First-principles data

Compound, Case, Functional, Mixing energy relative to isostructural GeS and SnS sheets [meV per atom]
Sn₅GeS₆, isolated sheet, DFT (PBEsol), 3.792